Computed values

compound, system, theory, remark, aa component of the electronic dielectric tensor, bb component of the electronic dielectric tensor, high-frequency dielectric constant along c
Ca-substituted perovskite SrTiO3 (4 Ca on Sr sites per 8 formula units), "one quasi-random cell, (001) film clamped to the lattice of SrRuO3, space group Pm, pseudocubic axes a ≤ b", LDA, the same calculation in PBEsol on the r2SCAN+rVV10 structure missed its lab check; for one orientation of the dopants, 5.62, 5.96, 6.10
Ba-substituted perovskite SrTiO3 (5 Ba on Sr sites per 8 formula units), "a single stress-free quasirandom cell with Cm symmetry, pseudocubic lattice constants a ≤ b ≤ c", PBEsol on r²SCAN+rVV10 geometries, this method missed its lab check, 6.07, 6.08, 6.08
Ga/F co-doped BaTiO3 perovskite (1 Ga replacing Ti and 1 F replacing O per 8 f.u.), "lowest-energy config. found, stress = 0, SG Cm, pseudocubic a ≤ b ≤ c", PBEsol, the same calculation in PBEsol on the r2SCAN+rVV10 structure missed its lab check, 5.93, 5.93, 5.39
Ga-doped anatase TiO2 (3 Ga substituting for Ti and 1 interstitial Ga per 12 formula units), "stress-free P1 structure, lowest-energy arrangement identified, parent anatase axes, a ≤ b", PBEsol, the same calculation in PBEsol on the r2SCAN+rVV10 structure missed its lab check, 5.81, 5.81, 5.51
"coherent, periodic multilayer of rock-salt-type MgO and BeO with layers parallel to (110)", "layer thicknesses of 1 and 1 cation planes, no external stress, P21 phase, pseudocubic a ≤ b", LDA, the same calculation in PBEsol on the r2SCAN+rVV10 structure missed its lab check; the rock-salt cell is probably only metastable, 3.01, 3.06, 3.09
rutile TiO2 with 4 Mg for Ti and 8 Ta for Ti in 12 formula units, "lowest arrangement found, stress-free, space group P42/mnm, the ideal rutile cell's axes a ≤ b", PBEsol on r²SCAN+rVV10 geometries, this method missed its lab check, 4.98, 4.98, 5.47
perovskite SrTiO3 with 6 Y for Sr and 6 Al for Ti in 8 formula units, "one quasi-random cell, stress-free, space group Pm, pseudocubic axes a ≤ b ≤ c", PBEsol on r²SCAN+rVV10 geometries, this method missed its lab check, 4.65, 4.70, 4.58
anatase TiO2 with 1 Sc for Ti and 1 V for Ti in 8 formula units, "lowest arrangement found, stress-free, space group P-42m, the ideal anatase cell's axes a ≤ b", PBEsol on r²SCAN+rVV10 geometries, this method missed its lab check, 6.90, 6.90, 6.43
Ruddlesden-Popper-type Sr3Zr2O7, "fully relaxed, space group Cmc2_1, axes of the ideal Ruddlesden-Popper cell with a ≤ b", PBEsol on r²SCAN+rVV10 geometries, this method missed its lab check, 4.38, 4.38, 4.34
rutile TiO2 with 1 Ge for Ti in 8 formula units, "(001) film at 0% biaxial strain, space group C2/m, the ideal rutile cell's axes a ≤ b", LDA, the same calculation in PBEsol on the r2SCAN+rVV10 structure missed its lab check, 6.93, 6.93, 8.23
B1 MgO with 2 substitutional Be on the Mg sublattice per 16-formula-unit supercell, "one quasi-random atomic arrangement, (001) film strained -1% along both in-plane directions, symmetry P1, pseudo-cubic axes ordered a ≤ b", PBEsol on r²SCAN+rVV10 geometries, this method missed its lab check, 3.16, 3.18, 3.19
rutile TiO2 with 2 Dy_Ti and 1 V_O per 16-f.u. cell, "lowest-energy arrangement identified, zero stress, space group P1, ideal rutile cell setting with a ≤ b", PBEsol, the same calculation in PBEsol on the r2SCAN+rVV10 structure missed its lab check; the rutile cell is partly reconstructed; the rutile cell can't hold a distortion that may lower it, 6.21, 6.12, 7.07
rutile modification of TiO2, "epitaxial (001) film, +2% misfit strain, I-4 phase, ideal rutile frame with a ≤ b", PBEsol, the same calculation in PBEsol on the r2SCAN+rVV10 structure missed its lab check, 6.73, 6.73, 8.55
Ca-substituted perovskite SrTiO3 (4 Ca on Sr sites per 8 formula units), "single SQS, (110) film under 0% biaxial strain, space group Pm, pseudocubic axes a ≤ b", PBEsol on r²SCAN+rVV10 geometries, this method missed its lab check; for one orientation of the dopants, 6.09, 5.58, 6.09
indium-doped TiO2 anatase (2 In in place of titanium and 1 vacant oxygen site in 8 formula units), "stress-free P1 structure, lowest-energy arrangement identified, parent anatase axes, a ≤ b", PBEsol, the same calculation in PBEsol on the r2SCAN+rVV10 structure missed its lab check; the anatase cell is probably only metastable; the anatase cell is partly reconstructed, 5.30, 5.21, 5.39
perovskite-structured SrTiO3, "(001) film at +1% biaxial strain, space group Ima2, pseudocubic axes a ≤ b", PBEsol on r²SCAN+rVV10 geometries, this method missed its lab check, 5.97, 5.96, 6.23
perovskite-structured NaNbO3, "unstressed R3c structure, pseudo-cubic axes ordered a ≤ b ≤ c", PBEsol, the same calculation in PBEsol on the r2SCAN+rVV10 structure missed its lab check; functionals give different space groups, 5.39, 5.40, 5.40
"TiO2 (anatase, 16 f.u.) with Ga on 1 of the Ti sites and 1 H in interstitial positions", "stress-free P1 structure, lowest-energy arrangement identified, parent anatase axes, a ≤ b", LDA, the same calculation in PBEsol on the r2SCAN+rVV10 structure missed its lab check, 6.68, 6.56, 6.03
rutile TiO2 with 2 Ti replaced by Al and 2 by Ta in a supercell of 8 formula units, "lowest arrangement found, stress-free, space group Imma, the ideal rutile cell's axes a ≤ b", LDA, the same calculation in PBEsol on the r2SCAN+rVV10 structure missed its lab check, 5.78, 5.78, 6.79
rutile TiO2/SiO2 (100) superlattice, "1 and 1 cation planes in turn, stress-free, space group Cmmm, the ideal rutile cell's axes", PBEsol, the same calculation in PBEsol on the r2SCAN+rVV10 structure missed its lab check, 5.27, 5.27, 6.56
"rutile TiO2 with 4 Ti replaced by Ta, plus 1 Ti vacancy, per 16 formula units", "lowest-energy arrangement identified, zero stress, space group F222, ideal rutile cell setting with a ≤ b", LDA, the same calculation in PBEsol on the r2SCAN+rVV10 structure missed its lab check; the rutile cell can't hold a distortion that may lower it, 6.72, 6.72, 7.60
perovskite PbTiO3, "(001) film at 0% biaxial strain, space group Amm2, pseudocubic axes a ≤ b", LDA, the same calculation in PBEsol on the r2SCAN+rVV10 structure missed its lab check, 7.69, 7.69, 7.93
Zr-substituted rutile TiO2 (1 Zr_Ti per 8-f.u. cell), "epitaxial (110) film, 0% misfit strain, C2/m phase, ideal rutile frame with a ≤ b", PBEsol, the same calculation in PBEsol on the r2SCAN+rVV10 structure missed its lab check; for one orientation of the dopants, 6.72, 6.72, 8.09
rutile TiO2 with 1 Sn for Ti in 8 formula units, "(110) film at 0% biaxial strain, space group C2/m, the ideal rutile cell's axes a ≤ b", PBEsol on r²SCAN+rVV10 geometries, this method missed its lab check, 6.80, 6.80, 8.07